Simulation summary

Compound	Space group	System	Theory	Calculated energy gap [eV]
AlZn2La3	P4/mmm	(110) facet, t_film = 10.4 Å	BEEF-vdW	0.00